* cubic Pb2Rh (Fm-3m): HSE06 lowest ω_opt(Γ) (< 0 if imaginary) 101.5 cm^-1
* cubic AuNTi3 (Pm-3m), under biaxial strain of +3% in the (001) plane: PET-OMat-S (machine-learned potential) lowest ω_opt(Γ) (< 0 if imaginary) 110.8 cm^-1
* tetragonal AsBaFZn (P4/nmm): PBEsol (remark: doubtful: the k-mesh, or the interpolation on it, may be too coarse) lowest ω_opt(Γ) (< 0 if imaginary) 37.03 cm^-1
* CdBeSeTe (P3m1): PBEsol lowest ω_opt(Γ) (< 0 if imaginary) 21.44 cm^-1
* B19 TiPt (Pmma), -1% biaxial strain in the (001) plane: HSE06 lowest ω_opt(Γ) (< 0 if imaginary) 76.11 cm^-1
* SnGeSi4 (P3m1), +0.8% uniaxial strain along [0001]: r2SCAN lowest ω_opt(Γ) (< 0 if imaginary) 42.61 cm^-1
* LiNbO3-type ZnGeO3 (R3c), +1.8% shear strain between [1-100] and [11-20]: PBEsol lowest ω_opt(Γ) (< 0 if imaginary) 123.0 cm^-1, one-third of the trace of the high-frequency dielectric tensor 4.850, direction-averaged n(0) 2.202
* orthorhombic Br2F2PdRb2 (Pmm2): PET-MAD-S 1.6 (machine-learned potential) lowest ω_opt(Γ) (< 0 if imaginary) 55.99 cm^-1
* orthorhombic Ag4CaP2 (Cmmm): vdW-DF-C09 lowest ω_opt(Γ) (< 0 if imaginary) 81.40 cm^-1
* rhombohedral AuS2Y (R-3m): r2SCAN lowest ω_opt(Γ) (< 0 if imaginary) 65.67 cm^-1, direction-averaged lattice contribution to the thermal conductivity at room temperature 4.350 W/(m·K), κph(300 K) perpendicular to the c axis 4.053 W/(m·K), phonon thermal conductivity along the c-axis at room temperature 4.945 W/(m·K), isotropic average of the lattice thermal conductivity tensor at room temperature in the absence of isotopic disorder 4.357 W/(m·K)
* Pb2Zn2STe3 (Pm): PET-OMat-S (machine-learned potential) lowest ω_opt(Γ) (< 0 if imaginary) 28.57 cm^-1
* BaSr2MgO (P4/mmm): PBEsol lowest ω_opt(Γ) (< 0 if imaginary) -26.53 cm^-1
* hexagonal Cu6GaZn (P-6m2): PET-MAD-S 1.6 (machine-learned potential) lowest ω_opt(Γ) (< 0 if imaginary) 114.8 cm^-1
* hexagonal GaNiO3 (P6_3/mmc), under biaxial strain of +1% in the (11-20) plane: r2SCAN lowest ω_opt(Γ) (< 0 if imaginary) 87.41 cm^-1
* tetragonal PRuSr (P4/nmm), under biaxial strain of -1.6% in the (001) plane: r2SCAN lowest ω_opt(Γ) (< 0 if imaginary) 82.41 cm^-1
* AlGa3Se4 (C2): HSE06 lowest ω_opt(Γ) (< 0 if imaginary) -100.1 cm^-1